First-principles data

Q: What does hybrid DFT (HSE06) give for P on Si's site near the interface of Si3N4 on Si(001) (1.2 Å into the Si from interface 1) (remark: one site in one model; one charge is only metastable; this method missed its lab check)?
A: The transition level above valence band of Si (+1/0) is 1.51 eV, the transition level above valence band of Si (+1/-1) is 1.39 eV and the transition level above valence band of Si (0/-1) is 1.28 eV.

Task: estimate the TASK result for a near-interface O vacancy complexed with 2 F atoms at Si4O5N2/Si(001) (a-Si4O5N2 side of interface 1, d = 0.3 Å) (remark: one site in one model; one charge is only metastable; its depth differs with its charge; the same calculation in HSE06 missed its lab check).
Answer: transition level above valence band of Si (+2/+1) -0.60 eV, transition level above valence band of Si (+2/0) -1.08 eV and transition level above valence band of Si (+1/0) -1.55 eV

Task: estimate the HISS result for interstitial O near the interface of HfSiO4 on Si(001) (0.8 Å into the Si from interface 2, the lower (001) face of Si against HfSiO4, bonded to 2 Si at charge 0, bonded to 1 Hf + 1 Si at charge -2) (remark: one site in one model; a metastable level in HSE06; includes a wider rearrangement of the stack; the defect moves or rebonds away from this site; its depth differs with its charge; the same calculation in HSE06 missed its lab check).
Answer: transition level above valence band of Si (-1/-2) 0.16 eV

Task: estimate the TASK result for a Si vacancy with added H near the interface of SiO2 on Si(001) (model 2) (2.7 Å from interface 1 on the Si side) (remark: one site in one model; one charge is only metastable; the same calculation in HSE06 missed its lab check).
Answer: transition level above valence band of Si (+1/0) -0.22 eV

Task: estimate the hybrid DFT (HSE06) result for the H interstitial near the interfaces of a Hf0.5Zr0.5O2/SiO2/Si(001) gate stack (0.7 Å into a-SiO2 from interface 2 (first SiO2-Hf0.5Zr0.5O2 interface), bonded to 1 O for q = +1, to 1 Si for q = -1) (remark: one site in one model; includes a wider rearrangement of the stack; its depth differs with its charge; this method missed its lab check).
Answer: transition level above valence band of Si (+1/-1) 0.35 eV, transition level below conduction band of Si (+1/-1) 0.77 eV, transition level above valence band of amorphous SiO2 (+1/-1) 3.88 eV, transition level below conduction band of amorphous SiO2 (+1/-1) 3.59 eV, transition level above valence band of amorphous Hf0.5Zr0.5O2 (+1/-1) 3.46 eV and transition level below conduction band of amorphous Hf0.5Zr0.5O2 (+1/-1) 1.85 eV

Task: estimate the HISS result for a near-interfacial V_Si center in a Si2N2O-on-Si(001) stack (depth 5.0 Å in Si (interface 2), site coordinated by 4 Si) (remark: one site in one model; a nearby site is lower; a lower state of another sort isn't counted; the same calculation in HSE06 missed its lab check).
Answer: transition level above valence band of Si (0/-1) 1.13 eV